First-principles data

According to rev-vdW-DF2, crystalline ZrBr4 (molecular crystal, space group Pa-3, 8 formula units per primitive cell, hypothetical packing copied from the Ti analogue) (remark: this method missed its lab check on differences between like compounds; the real compound may be bridged, and far less volatile; this functional's sublimation energies depend on the pseudopotentials) has an energy of sublimation in the static-lattice approximation of 62.9 kJ mol⁻¹, a ΔH_subl at T = 298 K of 57.9 kJ mol⁻¹, a rigid-molecule static sublimation energy (in-crystal molecular geometry) of 62.9 kJ mol⁻¹ and a single-molecule energy change on optimisation in vacuo from the solid-state geometry of 0.0 kJ mol⁻¹.